First-principles data

We ran HSE06 on PbGe3Te8 (P422, No. 89) (remark: doubtful: the cell and its end members may not have kept one structure) and found that its energy of mixing from PbTe2 and GeTe2 in the I4/mcm structure is 9.361 meV/atom.